Th₂S₂SeH₂ (R-3m), free-standing 2D crystal, 3 layers / rVV10 / calculated electronic band gap: 2.56 eV
ZrTi₂N₃ (P-3m1), neutral Zr monovacancy, 48-atom cell, from the pure elements / r²SCAN / E_f: 2.51 eV
Ag₈In (I4/mmm), (001)-oriented surface, 8.3 Å film / HSE06 (remark: doubtful: it includes the strain energy of another functional's geometry) / specific surface energy: 0.86 J m-2
Nb3Si2 (P4/mbm) / HSE06 (remark: doubtful: it includes the strain energy of another functional's geometry) / enthalpy of formation: -0.78 eV atom⁻¹
K₂PtSb₂ (Cmcm), (100)-oriented surface, 13.8 Å film / HSE06 / valence band maximum below the vacuum level: 3.41 eV
9R-BaRuO₃ / r2SCAN+SOC / electronic DOS in a window of about ±0.4 eV centered on the Fermi energy: 0.579 states/eV per atom
B4N3P (Amm2), Se substituting for P, 1 in 8 / r²SCAN / energy of substitution: 3.66 eV
Al₃NPAs (P1), C at the P position (site 2 of 2), 1 in 8 / HSE06 (remark: doubtful: the cell isn't fully relaxed) / calculated ε(lowest unoccupied) − ε(highest occupied): 0.000 eV
Zr₂Ge (P-62m), (10-10)-oriented surface, 12.8 Å film / PET-OMAD-S (machine-learned potential) / specific surface energy: 1.82 J m-2
Na₂LaSbTe₃S (Pm) / GGA-PBEsol / mh* (harmonic average over directions): 0.461 m0 / isotropic shear modulus μ (Hill approximation): 15.03 GPa / Young's modulus (Voigt–Reuss–Hill average): 38.43 GPa / max. Γ phonon freq. (computed cell): 219.2 cm^-1 / Poisson's ratio from the Hill-averaged bulk and shear moduli: 0.279 / polycrystalline longitudinal sound velocity: 3.146 km s⁻¹
Cu₆Zn₅Ge (P2/m) / LDA (remark: doubtful: it includes the strain energy of another functional's geometry) / enthalpy of formation: -0.06 eV atom⁻¹
Pb₄SnSe₂Te₃ (Imm2), (100)-oriented surface, 8.9 Å film / HSE06 / E_vac − E_CBM: 3.63 eV
Y₂Ir₃Rh (R-3m) / MACE-MPA-0 (machine-learned potential) / isotropic shear modulus μ (Hill approximation): 67.12 GPa / Young's modulus (Voigt–Reuss–Hill average): 179.5 GPa / second-order elastic constant C11: 282.5 GPa / second-order elastic constant C12: 144.4 GPa / second-order elastic constant C13: 130.5 GPa / second-order elastic constant C33: 274.7 GPa
V₂CSi (P6₃/mmc) / HSE06 / electronic DOS in a window of about ±0.4 eV centered on the Fermi energy: 0.307 states/eV per atom
PtNi₂Ag₃O₆ (C2/m) / r²SCAN / net spin moment: 0.25 μB/atom
Li2NbO3 (C2/m), V substituting for Nb, 1 in 6 / DD-r2SCANH / calculated ε(lowest unoccupied) − ε(highest occupied): 2.361 eV / net magnetic moment of the simulation cell (spin only): 2 Bohr magnetons / largest local magnetic moment (spin contribution): 1.609 Bohr magnetons
Ir₂Ni₅Ga (Fmmm), (110)-oriented surface, 6.3 Å film / HSE12s (remark: doubtful) / work function Φ: 4.54 eV
ScPtNiGa (P-6m2), (11-20)-oriented surface, 8.3 Å film / MACE-MPA-0 (machine-learned potential) / specific surface energy: 1.37 J m-2
hexagonal LaPO₄, Sn at the P position, 1 in 6 / HSE06 (remark: doubtful: the run may have ended in a false, metastable or unconverged electronic or spin state) / calculated largest spacing between adjacent energy levels near the Fermi level: 5.207 eV / calculated ε(lowest unoccupied) − ε(highest occupied): 0.000 eV; vs lab value: undoped LaPO4 (P21/c): band gap 8.7 eV
Pb₆CdTe₇ (I4/mmm), neutral Cd antisite on the Pb site (site 1 of 3), 28-atom cell / HSE06 / calculated largest spacing between adjacent energy levels near the Fermi level: 0.704 eV / calculated ε(lowest unoccupied) − ε(highest occupied): 0.704 eV
AgZnGaSe₃ (Cm), (010)-oriented surface, 4.0 Å film / PBEsol+D3(BJ) / calculated direct band gap: 2.051 eV
Sn₃As₂S₆ (P-3), (10-11)-oriented surface, 13.2 Å film / SCAN+rVV10 / E_vac − E_CBM: 3.59 eV
MnAl₂Ge (Cmcm), (001)-oriented surface, 11.8 Å film / PBEsol+DMFT / calculated electronic band gap: 0.00 eV
HfNbAg (P4/nmm), (100)-oriented surface, 6.8 Å film / r2SCAN+SOC / work function Φ: 3.66 eV